First-principles data

1. rearranged form of hydroxylated tetragonal SrTiO3(001), SrO-ended, with OH that bridge two Sr and lattice OH, after adsorbing 6.6 HCl per nm², reaction HCl(g) → HCl(surface, split or whole), 1.21 nm² cell: r2SCAN+rVV10 (remark: not checked against measurements; a rebuilt layer, which a real surface needn't reach) mean differential reaction energy over the range from zero to this coverage -1.72 eV, mean ΔE_rxn from 5.0 nm⁻² up to this coverage -1.52 eV
2. initially bare α-quartz SiO2(0001), closed by siloxane bridges, after replacing 2.8 O per nm² by S, reaction O(surface) + H2S(g) → S(surface) + H2O(g), A = 1.44 nm² per surface cell: r2SCAN+rVV10 (remark: not checked against measurements) mean differential reaction energy over the range from zero to this coverage 1.46 eV, mean ΔE_rxn from 1.4 nm⁻² up to this coverage 1.27 eV
3. initially bare Si(111), with adatoms and rest atoms (2×2), after adsorbing 0.7 HF per nm², reaction HF(g) → HF(surface, split or whole), 1.53 nm² cell: rev-vdW-DF2//r2SCAN+rVV10 (remark: r2SCAN+rVV10 missed its lab check on metals; a rebuilt layer, which a real surface needn't reach) mean differential reaction energy over the range from zero to this coverage -2.82 eV
4. Rh(100) surface carrying 7.0 adsorbed chlorine atoms per nm², with no termination before adsorption, reaction Cl(g) → Cl(surface), A = 1.15 nm² per surface cell: RPBE//r2SCAN+rVV10 (remark: r2SCAN+rVV10 missed its lab check; r2SCAN+rVV10's magnetism here may be an artefact) mean differential reaction energy over the range from zero to this coverage -2.84 eV
5. bare TiN(100) following sulfur adsorption, 1.4 × 10¹⁴ cm⁻² S added, reaction H2S(g) → S(surface) + H2(g), A = 0.71 nm² per surface cell: rev-vdW-DF2//r2SCAN+rVV10 (remark: not checked against measurements; a rebuilt layer, which a real surface needn't reach) mean differential reaction energy over the range from zero to this coverage -0.73 eV
6. previously adsorbate-free noncrystalline Al₂O₃ surface in which 0.9 oxygen atoms per nm² have been exchanged for sulfur, reaction O(surface) + H2S(g) → S(surface) + H2O(g), A = 1.11 nm² per surface cell: r2SCAN+rVV10 (remark: not checked against measurements; one patch of a glass that a learned potential made) mean differential reaction energy over the range from zero to this coverage 0.18 eV
7. hydroxylated MgO(111), with 13.1 bridging OH per nm², after replacing 13.1 OH per nm² by F, reaction OH(surface) + HF(g) → F(surface) + H2O(g), 0.92 nm² cell: HSE06//r2SCAN+rVV10 (remark: not checked against measurements) mean differential reaction energy over the range from zero to this coverage -0.70 eV, mean ΔE_rxn from 9.8 nm⁻² up to this coverage -0.45 eV
8. Ir(100) surface carrying 3.4 adsorbed fluorine atoms per nm², with no termination before adsorption, reaction HF(g) → F(surface) + 1/2 H2(g), A = 1.18 nm² per surface cell: RPBE//r2SCAN+rVV10 (remark: r2SCAN+rVV10 missed its lab check) mean differential reaction energy over the range from zero to this coverage 0.32 eV
9. bare In₀.₅Ga₀.₅As(110) following chlorine adsorption, 5.5 × 10¹⁴ cm⁻² Cl added, reaction Cl(g) → Cl(surface), A = 1.46 nm² per surface cell: RPBE//r2SCAN+rVV10 (remark: r2SCAN+rVV10 missed its lab check on metals; a rebuilt layer, which a real surface needn't reach; the alloy is an ordered stand-in) mean differential reaction energy over the range from zero to this coverage -2.81 eV
10. initially bare 4H-SiC(11-20) after adsorption of 1.9 Br per nm², reaction Br(g) → Br(surface), A = 1.07 nm² per surface cell: RPBE//r2SCAN+rVV10 (remark: r2SCAN+rVV10 missed its lab check on metals) mean differential reaction energy over the range from zero to this coverage -2.49 eV
11. bare InP(110) following oxygen adsorption, 24.5 × 10¹⁴ cm⁻² O added, reaction H2O(g) → O(surface) + H2(g), A = 1.47 nm² per surface cell: HSE06//r2SCAN+rVV10 (remark: r2SCAN+rVV10 missed its lab check on metals; a rebuilt layer, which a real surface needn't reach) mean differential reaction energy over the range from zero to this coverage -0.27 eV
12. diamond(111), with one H on each top C atom, after adsorbing 1.1 O per nm², reaction H2O(g) → O(surface) + H2(g), A = 0.88 nm² per surface cell: (RPA+rSE)@PBEsol//r2SCAN+rVV10 (remark: r2SCAN+rVV10 missed its lab check on metals) mean differential reaction energy over the range from zero to this coverage 0.72 eV